Computed values

1. cubic boron nitride in F-43m, boron vacancy paired with hydrogen in an interstitial position (V$_{B}$–H$_{i}$), charge -1, C1 but nearly C3v symmetry: RPBE at r2SCAN's lattice bond length r(H–N) in the defect centre 1.045 angstrom, H...N separation between the hydrogen of the defect and the closest acceptor it points towards 1.91 angstrom